First-principles data

Formula	Space group	Theory	Volume [Å³/atom]
cesium potassium rubidium telluride Cs2KRbTe6	Cm, #8	MS2	42.6